Calculated properties

1. BaMoO3(100) with an YB2(11-20) overlayer: r2SCAN+rVV10 ideal work of separation (W_sep) 2.35 J m-2, minimum atom–atom distance between film and substrate 2.17 Å, contact potential difference Φ(YB2) − Φ(BaMoO3) -0.211 eV
2. BAs(001)–Ta interface: r2SCAN with HSE06 band edges (remark: this method failed a lab check: a barrier's change between two contacts on one III–V crystal; this method failed a lab check: a barrier's change between two nitrides or other such compounds on Si or Ge) n-type Schottky barrier height 0.682 eV, p-type Schottky barrier height 1.08 eV